Computed values

When AlAuCuInTe4 in C2, no. 5 is calculated with DFT-PBEsol, the volume is 29.6 Å3/atom.

When AgAuPt2Sc4 in R-3m, no. 166 is calculated with DFT (r2SCAN), the volume is 18.6 Å3/atom.

When CGe4SiSn2 in Pm, no. 6 is calculated with DFT-PBEsol, the volume is 21.9 Å3/atom.

When B3BrCl2O9Sn6 in R3, no. 146 is calculated with SevenNet-0 (machine-learned potential), the volume is 19.3 Å3/atom.